Computed values

Cl_O defect in a TiN(111)/orthorhombic Hf0.5Zr0.5O2/TiN(111) capacitor, 1.6 Å from the outermost electrode layer at interface 1, site with 3 Ti + 1 Zr nearest neighbours, areal density 6.3×10¹³ cm⁻² by LAK (remark: one site in one model; the defect moves or rebonds away from this site; the oxide holds a little charge at the Fermi level; only its sign was checked against measurements) -> ΔSBH for electrons (positive = increase in effective work function) -0.02 eV
H on O's site in a stack of amorphous HfO2 between Pt(111) electrodes, 1.9 Å from the outermost electrode layer at interface 1, site with 2 Hf + 1 Pt nearest neighbours, areal density 9.9×10¹³ cm⁻² by PBEsol (remark: one site in one model; the defect moves or rebonds away from this site; includes a wider rearrangement of the stack; only its sign was checked against measurements) -> ΔSBH for electrons (positive = increase in effective work function) -0.20 eV
O on N's site in a stack of amorphous HfO2 between TaN(001) electrodes, 4.5 Å inside the electrode from interface 1, at a site bonded to 6 Ta, 8.0×10¹³ per cm² by LAK (remark: one site in one model; only its sign was checked against measurements) -> ΔSBH for electrons (positive = increase in effective work function) 0.02 eV
interstitial O in a stack of amorphous Al2O3 between Mo(110) electrodes with 6.2 more O per nm², in the electrode, 3.3 Å from interface 1, 8.9×10¹³ cm⁻² by r2SCAN (remark: one site in one model; only its sign was checked against measurements) -> ΔSBH for electrons (positive = increase in effective work function) 0.01 eV
oxygen vacancy in TaN(001)/a-SiO2/TaN(001) stack with 4.0 extra O atoms per nm², amorphous SiO2 region, 3.9 Å away from the last atomic plane of the electrode at interface 1, bonded to 2×Si, 8.0×10¹³ cm⁻² by LAK (remark: one site in one model; only its sign was checked against measurements) -> ΔSBH for electrons (positive = increase in effective work function) 0.03 eV
F_i in an a-HfO2 stack with TiN(001) electrodes on both sides, distance to the outermost electrode plane 1.7 Å, interface 1, sheet density 8.6×10¹³ cm⁻² by HSE06 (remark: one site in one model; includes a wider rearrangement of the stack; only its sign was checked against measurements) -> ΔSBH for electrons (positive = increase in effective work function) 0.25 eV
N on O's site in a stack of amorphous HfO2 between W(110) electrodes, 1.1 Å from the outermost electrode layer at interface 1, site with 1 Hf + 3 W nearest neighbours, areal density 8.8×10¹³ cm⁻² by PBEsol (remark: one site in one model; only its sign was checked against measurements) -> ΔSBH for electrons (positive = increase in effective work function) 0.07 eV
F on O's site in a stack of monoclinic HfO2(001) between Ti3AlC(001) electrodes, 2.7 Å from the electrode's outer plane at interface 1, at a site bonded to 2 Hf + 1 Ti, 7.5×10¹³ per cm² by HSE06 (remark: one site in one model; the defect moves or rebonds away from this site; run without spin; only its sign was checked against measurements) -> ΔSBH for electrons (positive = increase in effective work function) 0.09 eV
V_N in an amorphous-Al2O3 stack between TaN(001) electrodes, at interface 1 in the electrode's terminating plane, bound to 1 Al + 5 Ta, defect density 8.0×10¹³ per cm² by LAK (remark: one site in one model; includes a wider rearrangement of the stack; another form of the defect shifts it differently; only its sign was checked against measurements) -> ΔSBH for electrons (positive = increase in effective work function) 0.03 eV
Al_Zr substitutional defect in the TiN(001)/m-ZrO2(010)/TiN(001) heterostructure with 5.5 O/nm² in excess, N = 9.2×10¹³ cm⁻², m-ZrO2 site coordinated to 7 O, 3.4 Å from the electrode's outermost plane at interface 1 by r2SCAN (remark: one site in one model; the defect moves or rebonds away from this site; includes a wider rearrangement of the stack; only its sign was checked against measurements) -> ΔSBH for electrons (positive = increase in effective work function) 0.04 eV
Cl on O's site in a stack of orthorhombic Hf0.5Zr0.5O2 between W(001) electrodes with 6.0 more O per nm², 1.5 Å from the outermost electrode layer at interface 1, site with 1 W + 2 Zr nearest neighbours, areal density 7.5×10¹³ cm⁻² by PBEsol (remark: one site in one model; the defect moves or rebonds away from this site; only its sign was checked against measurements) -> ΔSBH for electrons (positive = increase in effective work function) 0.01 eV
interstitial H in a stack of a-Al2O3 between W(110) electrodes, O-enriched by 6.2 per nm², distance to the outermost electrode plane 1.2 Å, interface 1, sheet density 8.8×10¹³ cm⁻² by PBEsol (remark: one site in one model; only its sign was checked against measurements) -> ΔSBH for electrons (positive = increase in effective work function) 0.00 eV